Compound; Symmetry; System; Theory; D(E) averaged from about 0.4 eV below to about 0.4 eV above E_F [states/eV per atom]
PdNiGeSi; Pmn21; Al substituting for Ge, 1 in 8; DFT (PBE); 0.285
InBP2; R3m; Pb substituting for In, 1 in 7; PBE+D3(BJ); 0.168
ordered Sn0.5Si0.5; I-4m2, No. 119; -; r2SCAN meta-GGA; 0.395
ordered Sn0.5Ge0.5; P-3m1, No. 164; Sb-for-Ge substitution (Sb(Ge)), site fraction 1/18; r2SCAN meta-GGA; 0.213